GGA-PBEsol run on wurtzite AgBr (P63mc) finished: mass density = 5.399 g/cc, ⟨dNN⟩ = 2.654 Å, cell length a = 4.356 Å, cell length c = 7.029 Å, average nearest-neighbor distance at the 4-coordinate Br site = 2.657 Å; vs experiment: AgBr (Fm-3m): density 6.47 g/cm³ (single crystal, 293 K)
GGA-PBEsol run on MgZn3O4 (Cm), +3% biaxial strain in the (001) plane finished: average electron effective mass = 0.19 m_e
LDA run on CaZnO2 (P3m1), -4.5% biaxial strain in the (11-20) plane finished: static relative permittivity = 10.0
PET-OMAD-S (machine-learned potential) run on MoNbN2 (P-6m2) finished: Hill-averaged shear modulus GH = 159.0 GPa, isotropic Young's modulus in the Voigt–Reuss–Hill (VRH) scheme = 409.1 GPa, stiffness matrix element C11 = 509.7 GPa, stiffness matrix element C12 = 228.8 GPa, stiffness matrix element C13 = 218.4 GPa, stiffness matrix element C33 = 525.1 GPa
MACE-MPA-0 (machine-learned potential) run on Na2BiSbO6 (R3) finished: Hill-averaged shear modulus GH = 32.74 GPa, isotropic Young's modulus in the Voigt–Reuss–Hill (VRH) scheme = 84.76 GPa, stiffness matrix element C11 = 169.7 GPa, stiffness matrix element C12 = 78.74 GPa, stiffness matrix element C13 = 26.04 GPa, stiffness matrix element C33 = 81.52 GPa
PET-OMat-S (machine-learned potential) run on Mo2Ga3 (P4/m) finished: mean atomic volume = 15.5 Å³/atom
LAK run on Cd2AsI (P-6m2) (remark: doubtful: it includes the strain energy of another functional's geometry) finished: ΔEf = -0.29 eV atom⁻¹
GGA-PBE run on ZrSn2S6, two-dimensional crystal, on the lattice of ZrSn2Se6 finished: conduction band minimum below the vacuum level = 6.00 eV
LAK run on RuSi2 (Fm-3m) finished: DOS near EF (about ±0.2 eV) = 0.686 states/eV per atom, mean Fermi speed = 6.186 10⁵ m/s
GGA-PBE run on CdZn2S2Se (P3m1) finished: mean atomic volume = 23.2 Å³/atom
r2SCAN+D3(BJ) run on ReSTe (R3m), +2% biaxial strain in the (0001) plane finished: out-of-plane strain ε⊥ for the (0001) orientation = -2.155 %
r²SCAN run on Zr2N2S (P63/mmc), -1.5% uniaxial strain along [1-100] finished: lowest zone-center optical phonon frequency (negative if imaginary) = 68.19 cm^-1, orientationally averaged electronic relative permittivity εr,∞ = 8.606, n∞ (orientational average) = 2.934
GFN1-xTB (tight binding) run on Ga3AlO6 (Cm) finished: mean atomic volume = 11.1 Å³/atom
GGA-PBEsol run on PbCdSSe (R3m) finished: calculated Eg (direct) = 0.836 eV
GGA-PBE run on ZrWN2 (P-6m2) finished: DOS near EF (about ±0.2 eV) = 0.153 states/eV per atom, mean Fermi speed = 2.757 10⁵ m/s
GGA-PBEsol run on InGa4AlP6 (R3) finished: ΔEf = -0.39 eV atom⁻¹